Simulation summary

Task: estimate the DFT-PBEsol result for neutral antisite S on the Se sublattice (next to 4 Cd) in ordered Cd0.25Zn0.75S0.625Se0.375 (space group P3m1) (48-atom cell, chemical potentials of the pure elements).
Answer: defect formation energy -0.33 eV

Q: What does LAK give for a neutral Cs vacancy in Cs2TcCl4I2 (space group I4/mmm) (36-atom cell, from the pure elements) (remark: doubtful: it includes the strain energy of another functional's geometry)?
A: The defect formation energy is 4.37 eV.